BeSiSb₂ (space group I-42d) by HSE06 => m_e* 0.30 m_0
CrNi5Zn4 (space group P4/mmm), (110) surface, 5.5 Å film by HSEsol (remark: doubtful: the cells may be in different spin or electronic states, so their differences needn't come from the stated change) => density of states N(E) averaged over approximately E_F ± 0.2 eV 0.279 states/eV per atom
Na2H4BO4Cl (space group P4/nmm) by HSE06 => ΔH_f -1.7 eV per atom
ZnCdSn2S2Cl4 (space group C2/m) by rev-vdW-DF2 => m_e* 0.98 m_0